- gaseous HfCpH2, name: (cyclopentadienyl)dihydridohafnium: PBE0-D3(BJ)//ωB97X-D3(BJ) (remark: not checked against measurements; a ground state's spin is unsure) electron affinity E(optimized neutral) − E(optimized anion) 0.38 eV, VDE of the anion 0.47 eV
- gaseous TiF3(OH2), name: aquatrifluorotitanium: ωB97M-V//ωB97X-D3(BJ) (remark: not checked against measurements; a ground state's spin is unsure) adiabatic electron affinity (anion is a weakly bound complex of fragments) 0.72 eV
- gaseous SiF2BrI, name: bromodifluoroiodosilane: ωB97M-V//ωB97X-D3(BJ) (remark: not checked against measurements) electron affinity E(optimized neutral) − E(optimized anion) 1.14 eV, VDE of the anion 2.78 eV
- gaseous NiF, name: nickel monofluoride: PBE0-D3(BJ)//ωB97X-D3(BJ) (remark: not checked against measurements; a ground state's spin is unsure) electron affinity E(optimized neutral) − E(optimized anion) 1.52 eV
- gaseous SiMe2(CH2tBu), name: dimethyl(neopentyl)silicon: ωB97M-V//ωB97X-D3(BJ) (remark: not checked against measurements) electron affinity E(optimized neutral) − E(optimized anion) 1.06 eV
- gaseous Ru(NMe2)2, name: bis(dimethylamido)ruthenium: ωB97M-V//ωB97X-D3(BJ) (remark: not checked against measurements; a ground state's spin is unsure) electron affinity E(optimized neutral) − E(optimized anion) 0.98 eV, VDE of the anion 1.26 eV
- gaseous C2F3, name: trifluorovinyl radical: ωB97M-V//ωB97X-D3(BJ) electron affinity E(optimized neutral) − E(optimized anion) 2.42 eV
- gaseous ZrH3, name: zirconium trihydride: ωB97M-V//ωB97X-D3(BJ) (remark: not checked against measurements; a ground state's spin is unsure) electron affinity E(optimized neutral) − E(optimized anion) 0.72 eV, VDE of the anion 0.83 eV
- gaseous BH2(SMe2), name: (dimethyl sulfide)dihydridoboron: ωB97M-V//ωB97X-D3(BJ) (remark: not checked against measurements) adiabatic electron affinity (anion is a weakly bound complex of fragments) 1.53 eV
- gaseous Hf(NEt2)3, name: tris(diethylamido)hafnium: ωB97M-V//ωB97X-D3(BJ) (remark: not checked against measurements; more diffuse functions might bind the anion more) electron affinity E(optimized neutral) − E(optimized anion) 0.06 eV, VDE of the anion 0.10 eV
- gaseous TaCl3Br, name: bromotrichlorotantalum: PBE0-D3(BJ)//ωB97X-D3(BJ) (remark: not checked against measurements; a ground state's spin is unsure) electron affinity E(optimized neutral) − E(optimized anion) 1.87 eV, VDE of the anion 2.29 eV
- gaseous Y(OH)3, name: trihydroxoyttrium: B2GP-PLYP-D3(BJ)//ωB97X-D3(BJ) (remark: not checked against measurements; a structure keeps a stray imaginary mode) electron affinity E(optimized neutral) − E(optimized anion) 0.34 eV, VDE of the anion 0.50 eV
- gaseous InMe, name: methylindium: CCSD(T)//ωB97X-D3(BJ) (remark: not checked against measurements; more diffuse functions might bind the anion more) electron affinity E(optimized neutral) − E(optimized anion) 0.15 eV, VDE of the anion 0.14 eV
- gaseous La(iPrCp)2, name: bis(isopropylcyclopentadienyl)lanthanum: ωB97M-V//ωB97X-D3(BJ) (remark: not checked against measurements; a ground state's spin is unsure; spin-contaminated) electron affinity E(optimized neutral) − E(optimized anion) 0.38 eV, VDE of the anion 0.35 eV
- gaseous GeF(dmamp), name: (1-dimethylamino-2-methyl-2-propoxo)fluorogermanium: ωB97M-V//ωB97X-D3(BJ) (remark: not checked against measurements; the ion is at best metastable; a dipole-bound anion wouldn't show in this basis) adiabatic electron affinity (AEA) for forming the rearranged anion -0.18 eV
- gaseous GaH(NH3), name: amminehydridogallium: B2GP-PLYP-D3(BJ)//ωB97X-D3(BJ) (remark: not checked against measurements; the ion is at best metastable; a dipole-bound anion wouldn't show in this basis) adiabatic electron affinity (anion is a weakly bound complex of fragments) -0.13 eV
- gaseous CF3CH2CF3, name: 1,1,1,3,3,3-hexafluoropropane: B2GP-PLYP-D3(BJ)//ωB97X-D3(BJ) (remark: not checked against measurements; the ion is at best metastable) adiabatic electron affinity (AEA) for forming the rearranged anion -0.47 eV, anion VDE (rearranged anion structure) 3.33 eV
- gaseous SiHFI2, name: fluorodiiodosilane: PBE0-D3(BJ)//ωB97X-D3(BJ) (remark: not checked against measurements) electron affinity E(optimized neutral) − E(optimized anion) 1.26 eV, VDE of the anion 2.63 eV
- gaseous ZnH(NMe2), name: (dimethylamido)hydridozinc: ωB97M-V//ωB97X-D3(BJ) (remark: not checked against measurements; the ion is at best metastable) electron affinity E(optimized neutral) − E(optimized anion) -0.25 eV, VDE of the anion 0.63 eV
- gaseous SeMe(iPr), name: isopropyl(methyl)selenium: PBE0-D3(BJ)//ωB97X-D3(BJ) (remark: not checked against measurements; the ion is at best metastable) adiabatic electron affinity (anion is a weakly bound complex of fragments) -0.51 eV, anion vertical detachment energy (anion consists of loosely bound fragments) 1.82 eV
- gaseous MnI(CO)2, name: dicarbonyliodomanganese: ωB97M-V//ωB97X-D3(BJ) (remark: not checked against measurements; spin-contaminated) electron affinity E(optimized neutral) − E(optimized anion) 1.69 eV
- gaseous MoO(Me-amd), name: (N,N'-dimethylacetamidinato)oxomolybdenum: B2GP-PLYP-D3(BJ)//ωB97X-D3(BJ) (remark: not checked against measurements; a ground state's spin is unsure; spin-contaminated) electron affinity E(optimized neutral) − E(optimized anion) 0.18 eV, VDE of the anion 0.21 eV
- gaseous GeCl2(OAc), name: (acetato)dichlorogermanium: ωB97M-V//ωB97X-D3(BJ) (remark: not checked against measurements) electron affinity E(optimized neutral) − E(optimized anion) 3.76 eV
- gaseous Hf(NMe2)3(OiPr), name: tris(dimethylamido)(isopropoxo)hafnium: ωB97M-V//ωB97X-D3(BJ) (remark: not checked against measurements; the ion is at best metastable) electron affinity E(optimized neutral) − E(optimized anion) -0.68 eV, VDE of the anion 0.41 eV